compound; symmetry; case; theory; result
GaInAsSb; R3m, no. 160; -; PET-MAD-S 1.6 (machine-learned potential); mean atomic volume 28.6 Å³ per atom
LaAgTa2O7; I-4m2; -3% uniaxial strain along [110]; DFT-PBEsol; "E(ε) − E(0) 6.712 meV per atom; uniaxial stress σ (positive in tension) -4.888 GPa"
NaPbSi; P63/mmc; -; PET-MAD-S 1.6 (machine-learned potential); mean atomic volume 23.8 Å³ per atom
rhombohedral perovskite BiAlO3; -; -; DFT-PBEsol; E_form -2.16 eV per atom